When CrNi6Rh2 in C2/m is calculated with r2SCAN meta-GGA, the local magnetic moment on Cr is -2.71 μB and the local magnetic moment on Rh is 0.60 μB.